1. Sc2AgZn6 [P6/mmm]: r²SCAN permittivity at 633 nm (ε1) -5.9, permittivity at 633 nm (ε2) 17
2. PdGeTe₄ [P2/m]: r2SCAN+rVV10 absorption of a small sphere in water (400 to 700 nm) 13 μm²/μm³, absorption of a small sphere in water (700 to 1350 nm) 2.1 μm²/μm³